r2SCAN meta-GGA run on hexagonal TaN (tantalum(III) nitride) [P-62m], interstitial Ga (Ga_i) diffusion finished: QTAIM (Bader) net atomic charge of Ga at the saddle point = 0.32 e, magnetic moment of Ga at the transition state = 0 μB, relaxation volume at the saddle point = 18.7 Å³, closest Ga-N contact in the saddle-point configuration = 1.84 Å, closest Ga-Ta contact in the saddle-point configuration = 2.22 Å
r2SCAN+rVV10 run on one Ga atom on free-standing monolayer 1H-MoTe2 with one Mo vacancy, where it lands finished: Bader charge on the Ga atom = 0.42 e, Hirshfeld spin moment of Ga = 0.07 μB, N↑ − N↓ = 5 μB, shortest Ga–Te interatomic distance = 2.83 Å
r2SCAN on r2SCAN+rVV10 geometries run on clean (110) surface of In0.5Ga0.5As, surface Ga atom (bonded to 3 As, and to F of the adsorbate; 0.4 Å below the adsorbate-free surface's top heavy atom) beside reacted XeF2 (split into Xe (with no bond to the surface), F (on Ga) and F (on As)), coverage 0.69 per nm² (remark: the alloy is an ordered stand-in; other products may be lower) finished: ground-state q_Bader(Ga) = 1.06 e, final-state Bader charge of Ga, including the core-hole charge = 1.07 e
r2SCAN meta-GGA run on wurtzite aluminium nitride [P63mc], Al-site Ga adjacent to Al-site Hf (GaAl–HfAl), charge -1, atom: Ga with 3 N at 2.02 to 2.07 Å, part of the defect finished: Ga Bader charge q (ground state) = 0.70 e
r2SCAN meta-GGA run on alpha-quartz SiO2 [P3221], Ga on Si's site next to Mg on Si's site, charge -1, atom: Ga with 4 O at 1.77 to 1.97 Å, part of the defect finished: Ga Bader charge q (ground state) = 1.97 e
r2SCAN meta-GGA run on cubic gallium monoarsenide, Ga on the As site adjacent to a vacant As site (GaAs–VAs), charge -1, atom: Ga with 3 As at 2.39 to 2.40 Å, 2.9 Å from the defect finished: Ga Bader charge q (ground state) = 0.61 e, Δq_Bader(Ga) relative to the pristine bulk = -0.06 e
r2SCAN meta-GGA run on 3C-gallium monophosphide, Ga-site W (WGa), charge -1, atom: Ga with 4 P at 2.36 to 2.37 Å, 3.9 Å from the defect finished: Ga Bader charge q (ground state) = 0.77 e, Δq_Bader(Ga) relative to the pristine bulk = -0.03 e